TASK gives Zn2OSe (I-42d) a theoretical TASK band gap indirectness (E_dir − Eg) of 0.00 eV.
r2SCAN+rVV10 gives SrWN3 (P1) a κL along the highest-κ direction at 300 K (r2SCAN, BTE) of 9.87 W m⁻¹ K⁻¹.
r2SCAN, with HSE06's ε∞ gives AlInMnS4 (I-4) an ε(0) of 7.8.
r2SCAN+rVV10 gives the (011) face of HgCl2 (Pnma) a surface energy σ of 0.21 J/m2.